Computed values

With GGA-PBEsol, we obtain for a (101) slab of vanadium molybdenum boride VMo2B2 (P4/mbm, No. 127) (6.9 Å thick) an electronic DOS in a window of about ±0.2 eV centered on the Fermi energy of 0.618 states/eV per atom.
Calculations on a (100) slab of V-Mo compound V7Mo2 (C2/m, No. 12) (13.5 Å thick) with HSE yield an electronic DOS in a window of about ±0.2 eV centered on the Fermi energy of 0.802 states/eV per atom.
With r2SCAN+SOC, we obtain for a (001) slab of Ti-Mo compound Ti5Mo (P-1, No. 2) (6.6 Å thick) an electronic DOS in a window of about ±0.2 eV centered on the Fermi energy of 1.800 states/eV per atom.
Calculations on the (001) surface of Zr2MoGe6 (C222) (6.9 Å film) with HSE (remark: doubtful) yield an electronic DOS in a window of about ±0.2 eV centered on the Fermi energy of 0.458 states/eV per atom.
Calculations on a (10-11) slab of Ir-Ni compound Ir2Ni3 (R-3m, No. 166) (6.8 Å thick) with DFT-LDA yield an electronic DOS in a window of about ±0.2 eV centered on the Fermi energy of 1.900 states/eV per atom, a degree of spin polarisation around EF of -24.43 % and a largest on-site spin moment of 0.617 μ_B.
Calculations on the palladium niobium telluride PdNb2Te6 (C2/m, No. 12) with optB88-vdW yield an electronic DOS in a window of about ±0.2 eV centered on the Fermi energy of 0.304 states/eV per atom.
Calculations on a (110) slab of Hf-Co-Ag compound Hf4CoAg (P4/mmm, No. 123) (6.7 Å thick) with r²SCAN yield an electronic DOS in a window of about ±0.2 eV centered on the Fermi energy of 0.965 states/eV per atom, a degree of spin polarisation around EF of 17.47 % and a largest on-site spin moment of 1.335 μ_B.
With MGGAC, we obtain for the Ca-Ir-Rh-Al compound CaIr2RhAl4 (R-3m, No. 166) an electronic DOS in a window of about ±0.2 eV centered on the Fermi energy of 0.127 states/eV per atom.
With GGA-PBEsol, we obtain for the Li-Ca-Sn compound LiCaSn (P-6m2, No. 187) an electronic DOS in a window of about ±0.2 eV centered on the Fermi energy of 0.390 states/eV per atom.
Calculations on a (311) slab of Rh-Ga compound Rh3Ga (Pm-3m, No. 221) (11.4 Å thick) with AM05 yield an electronic DOS in a window of about ±0.2 eV centered on the Fermi energy of 1.333 states/eV per atom.
With GGA-PBEsol, we obtain for a (001)-oriented Fe2GeO5 surface (Cmcm, No. 63) (14.2 Å thick) an electronic DOS in a window of about ±0.2 eV centered on the Fermi energy of 0.357 states/eV per atom, a degree of spin polarisation around EF of 5.90 % and a largest on-site spin moment of 3.648 μ_B.
With optPBE-vdW, we obtain for a (10-10)-oriented slab of Nb6CN2 (approximately 9 Å thick, indexed in the ordered unit cell, with Ti on the outermost Nb sites) an electronic DOS in a window of about ±0.2 eV centered on the Fermi energy of 0.555 states/eV per atom.
With r2SCAN+rVV10, we obtain for a (001)-oriented CrB-type manganese monoboride surface (13.2 Å thick) an electronic DOS in a window of about ±0.2 eV centered on the Fermi energy of 0.342 states/eV per atom, a degree of spin polarisation around EF of -0.28 % and a largest on-site spin moment of 3.102 μ_B.
With MS1, we obtain for a (001) slab of V-Mo-Mn compound V6Mo2Mn (C2/m, No. 12) (6.3 Å thick) an electronic DOS in a window of about ±0.2 eV centered on the Fermi energy of 1.067 states/eV per atom.
With r²SCAN, we obtain for a (001)-oriented Y3Te2Se surface (I4/mmm, No. 139) (9.1 Å thick) an electronic DOS in a window of about ±0.2 eV centered on the Fermi energy of 0.382 states/eV per atom.
With GGA-PBEsol, we obtain for Cu3Au-type Ni3Sn an electronic DOS in a window of about ±0.2 eV centered on the Fermi energy of 0.700 states/eV per atom and an avg. Fermi velocity vF of 1.506 10⁵ m/s.
With r²SCAN, we obtain for a (110)-oriented Hf4ZrC2N3 surface (I4mm, No. 107) (9.1 Å thick) an electronic DOS in a window of about ±0.2 eV centered on the Fermi energy of 0.195 states/eV per atom.
With HSE, we obtain for the (110) surface of WIr2In (P4/mmm) (8.1 Å film) (remark: doubtful) an electronic DOS in a window of about ±0.2 eV centered on the Fermi energy of 0.526 states/eV per atom.
With HSE, we obtain for a (110) film of LaSc2Al3 (about 12 Å thick (on the ordered crystal's own axes), with In for the outermost Al) an electronic DOS in a window of about ±0.2 eV centered on the Fermi energy of 0.450 states/eV per atom.
Calculations on a (110) slab of Y-Sc-Ag compound YScAg4 (P4/mmm, No. 123) (10.1 Å thick) with r2SCAN+rVV10 yield an electronic DOS in a window of about ±0.2 eV centered on the Fermi energy of 0.568 states/eV per atom.
With r²SCAN, we obtain for a (001) slab of Eu-Pd compound Eu5Pd2 (C2/c, No. 15) (7.6 Å thick) an electronic DOS in a window of about ±0.2 eV centered on the Fermi energy of 0.993 states/eV per atom, a degree of spin polarisation around EF of 34.30 % and a largest on-site spin moment of 7.019 μ_B.
Calculations on a (11-20) slab of tantalum tungsten carbide TaWC2 (P-6m2, No. 187) (7.4 Å thick) with SOGGA yield an electronic DOS in a window of about ±0.2 eV centered on the Fermi energy of 0.560 states/eV per atom.
Calculations on the Ta-Rh-Al compound TaRh4Al5 (P4/mmm, No. 123) with SG4 yield an electronic DOS in a window of about ±0.2 eV centered on the Fermi energy of 0.317 states/eV per atom.
With rVV10, we obtain for a two-dimensional structure of zirconium tritelluride (P2_1/m, No. 11) (number of layers: 2) an electronic DOS in a window of about ±0.2 eV centered on the Fermi energy of 0.326 states/eV per atom.